Calculated properties

- alpha-Al2O3 (space group R-3c), Mg on Al's site next to Y on Al's site, charge +2, spin 3/2, about C1 symmetry, nucleus: O with 3 Al at 1.90 to 1.95 Å, 1 O at 2.18 Å and 1 Mg at 2.41 Å, 2.79 Å from the atom with the most spin: PBEsol on HSE06 geometries ¹⁷O isotropic hyperfine coupling constant -11.3 MHz, uniaxial hyperfine constant b of the oxygen-17 nucleus (A∥ = a + 2b) -25.8 MHz, e²qQ/h for ¹⁷O -6.83 MHz, net unpaired spin inside the atomic Voronoi polyhedron 0.501 electrons
- monoclinic HfO2 (space group P21/c), Te on O's site, charge -1, spin 1/2, on the O site with 3 Hf at a mean 2.08 Å, about C1 symmetry, nucleus: O with 3 Hf at 2.05 to 2.24 Å, 2.24 Å from the atom with the most spin: DD-PBE0 on HSE06 geometries ¹⁷O isotropic hyperfine coupling constant -2.21 MHz, uniaxial hyperfine constant b of the oxygen-17 nucleus (A∥ = a + 2b) -2.23 MHz, e²qQ/h for ¹⁷O 1.95 MHz, net unpaired spin inside the atomic Voronoi polyhedron 0.046 electrons
- monoclinic ZrO2 (space group #14), La_{Zr}–Ti_{Zr} pair, charge -2, spin 1/2, about C1 symmetry, nucleus: O with 2 Zr at 2.03 to 2.06 Å and 1 Ti at 2.10 Å, 2.1 Å from the atom with the most spin: HSE06 ¹⁷O isotropic hyperfine coupling constant 2.31 MHz, uniaxial hyperfine constant b of the oxygen-17 nucleus (A∥ = a + 2b) -1.57 MHz, e²qQ/h for ¹⁷O -0.51 MHz, electric field gradient asymmetry parameter 0.54, net unpaired spin inside the atomic Voronoi polyhedron 0.011 electrons, net p-electron spin within the atom's projector augmented-wave sphere -0.001 electrons